Computed values

* interstitial Sn atom in OSG (SiCOH) with two methyl groups per three Si atoms, 0 charge state, average over supercells: r²SCAN (remark: not checked against measurements; the glass is a bond-switching model) migration barrier over 10 Å from the lowest-energy site 2.17 eV
* single Ru impurity in phosphosilicate glass at 1 P : 8 Si, +1 charge state, average over supercells: PBEsol on r2SCAN geometries (remark: not checked against measurements; the glass is a bond-switching model) migration barrier over 10 Å from the lowest-energy site 0.97 eV
* extra Ba atom in organosilicate glass (SiCOH) with CH2 as a quarter of its bridges, +2 charge state, average over supercells: DD-PBE0 on r2SCAN geometries (remark: not checked against measurements; the glass is a bond-switching model) migration barrier over 10 Å from the lowest-energy site 1.62 eV
* single Mo impurity atom in glassy SiOₓ with x = 1.5, 0 charge state, average over supercells: DD-PBE0 on r2SCAN geometries (remark: not checked against measurements; the glass is a bond-switching model; an electronic state is unsure) migration barrier over 10 Å from the lowest-energy site 4.20 eV
* Mo dissolved interstitially in amorphous silicon nitride SiN:H with 20% H, +1 charge state, average over supercells: r2SCAN+rVV10 on r2SCAN geometries (remark: not checked against measurements; the glass is a bond-switching model; a lower path may be missing; an electronic state is unsure; a saddle is unconfirmed) migration barrier over 10 Å from the lowest-energy site 2.94 eV
* excess Mo atom in non-crystalline TiO2, +3 charge state, average over supercells: r²SCAN (remark: not checked against measurements; a learned potential made the glass; a lower path may be missing; charge or spin leaves the guest in some cells; an electronic state is unsure) migration barrier over 10 Å from the lowest-energy site 3.27 eV
* excess Ga atom in non-crystalline Si3N4, +1 charge state, average over supercells: r2SCAN+rVV10 on r2SCAN geometries (remark: not checked against measurements; a learned potential made the glass; an electronic state is unsure; the guest binds to a flaw of the glass in some cells; a lower path may be missing) migration barrier over 10 Å from the lowest-energy site 4.63 eV
* Zn dissolved interstitially in amorphous silicon nitride SiN:H with 20% H, 0 charge state, average over supercells: HSE06 on r2SCAN geometries (remark: not checked against measurements; the glass is a bond-switching model; a lower path may be missing; the guest binds to a flaw of the glass in some cells) migration barrier over 10 Å from the lowest-energy site 2.38 eV
* interstitial Al atom in a-SiC:H with 42% H, +1 charge state, average over supercells: DD-PBE0 on r2SCAN geometries (remark: not checked against measurements; the glass is a bond-switching model; a lower path may be missing) migration barrier over 10 Å from the lowest-energy site 3.12 eV
* excess Cu atom in non-crystalline Ge2As3Se5, 0 charge state, average over supercells: r2SCAN+rVV10 on r2SCAN geometries (remark: not checked against measurements; a learned potential made the glass; charge or spin leaves the guest in some cells; the guest binds to a flaw of the glass in some cells) migration barrier over 10 Å from the lowest-energy site 0.88 eV
* excess Cu atom in non-crystalline La2Hf2O7, 0 charge state, average over supercells: r²SCAN (remark: not checked against measurements; a learned potential made the glass; charge or spin leaves the guest in some cells) migration barrier over 10 Å from the lowest-energy site 1.44 eV
* extra Mo atom in organosilicate glass (SiCOH) with one methyl group to each Si, +1 charge state, average over supercells: HSE06 on r2SCAN geometries (remark: not checked against measurements; the glass is a bond-switching model; a saddle is unconfirmed) migration barrier over 10 Å from the lowest-energy site 1.29 eV
* excess K atom in non-crystalline GeO2, +1 charge state, average over supercells: DD-PBE0 on r2SCAN geometries (remark: not checked against measurements; a learned potential made the glass) migration barrier over 10 Å from the lowest-energy site 0.62 eV
* excess Al atom in non-crystalline LaAlO3, +3 charge state, average over supercells: r²SCAN (remark: not checked against measurements; a learned potential made the glass; a lower path may be missing) migration barrier over 10 Å from the lowest-energy site 3.72 eV
* an extra In atom in amorphous Ta2O5, charge +3, mean over cells: r²SCAN (remark: not checked against measurements; a learned potential made the glass) migration barrier over 10 Å from the lowest-energy site 2.15 eV
* excess Na atom in non-crystalline Ga2O3, +1 charge state, average over supercells: r²SCAN (remark: not checked against measurements; a learned potential made the glass) migration barrier over 10 Å from the lowest-energy site 2.61 eV
* interstitial K atom in a-SiO2 with an OH:Si ratio of 1:6, +1 charge state, average over supercells: PBEsol on r2SCAN geometries (remark: not checked against measurements; the glass is a bond-switching model) migration barrier over 10 Å from the lowest-energy site 0.78 eV
* extra Ga atom in ordinary-density amorphous SiO2 built by bond switching, +1 charge state, average over supercells: DD-PBE0 on r2SCAN geometries (remark: not checked against measurements; the glass is a bond-switching model) migration barrier over 10 Å from the lowest-energy site 0.62 eV
* excess Mg atom in non-crystalline Al2SiO5, +2 charge state, average over supercells: DD-PBE0 on r2SCAN geometries (remark: not checked against measurements; a learned potential made the glass; a lower path may be missing) migration barrier over 10 Å from the lowest-energy site 2.15 eV
* excess Ga atom in non-crystalline Al2O3, +1 charge state, average over supercells: DD-PBE0 on r2SCAN geometries (remark: not checked against measurements; a learned potential made the glass; a lower path may be missing) migration barrier over 10 Å from the lowest-energy site 3.72 eV
* excess Rh atom in non-crystalline Al2O3, +1 charge state, average over supercells: PBEsol on r2SCAN geometries (remark: not checked against measurements; a learned potential made the glass; a lower path may be missing) migration barrier over 10 Å from the lowest-energy site 2.69 eV
* excess K atom in non-crystalline La2O3, +1 charge state, average over supercells: PBEsol on r2SCAN geometries (remark: not checked against measurements; a learned potential made the glass; a lower path may be missing; a saddle is unconfirmed) migration barrier over 10 Å from the lowest-energy site 3.02 eV
* excess Cd atom in non-crystalline SiO2, 0 charge state, average over supercells: PBEsol on r2SCAN geometries (remark: not checked against measurements; a learned potential made the glass) migration barrier over 10 Å from the lowest-energy site 1.20 eV
* excess Na atom in non-crystalline Si4O5N2, 0 charge state, average over supercells: r²SCAN (remark: not checked against measurements; a learned potential made the glass; charge or spin leaves the guest in some cells) migration barrier over 10 Å from the lowest-energy site 1.39 eV
* excess Ni atom in non-crystalline Al2O3, 0 charge state, average over supercells: r2SCAN+rVV10 on r2SCAN geometries (remark: not checked against measurements; a learned potential made the glass) migration barrier over 10 Å from the lowest-energy site 2.08 eV
* an extra Ru atom in amorphous In2O3, charge +4, mean over cells: DD-PBE0 on r2SCAN geometries (remark: not checked against measurements; a learned potential made the glass; charge or spin leaves the guest in some cells; an electronic state is unsure; a saddle is unconfirmed; a lower path may be missing) migration barrier over 10 Å from the lowest-energy site 5.25 eV
* an extra Al atom in amorphous Al2SiO5, charge 0, mean over cells: r²SCAN (remark: not checked against measurements; a learned potential made the glass; a lower path may be missing) migration barrier over 10 Å from the lowest-energy site 3.06 eV
* excess Cu atom in non-crystalline Si4O5N2, 0 charge state, average over supercells: DD-PBE0 on r2SCAN geometries (remark: not checked against measurements; a learned potential made the glass; charge or spin leaves the guest in some cells; a lower path may be missing) migration barrier over 10 Å from the lowest-energy site 2.43 eV
* extra Ru atom in OSG (SiCOH) with a CH3:Si ratio of 1:3, +1 charge state, average over supercells: r2SCAN+rVV10 on r2SCAN geometries (remark: not checked against measurements; the glass is a bond-switching model) migration barrier over 10 Å from the lowest-energy site 0.66 eV
* extra Mo atom in OSG (SiCOH) with a CH3:Si ratio of 1:3, +1 charge state, average over supercells: PBEsol on r2SCAN geometries (remark: not checked against measurements; the glass is a bond-switching model) migration barrier over 10 Å from the lowest-energy site 0.74 eV
* excess Ru atom in non-crystalline Al2SiO5, 0 charge state, average over supercells: r²SCAN (remark: not checked against measurements; a learned potential made the glass; an electronic state is unsure) migration barrier over 10 Å from the lowest-energy site 2.94 eV
* an extra Al atom in amorphous SiO2 with one OH group to six Si, charge +1, mean over cells: PBEsol on r2SCAN geometries (remark: not checked against measurements; the glass is a bond-switching model; a lower path may be missing) migration barrier over 10 Å from the lowest-energy site 3.60 eV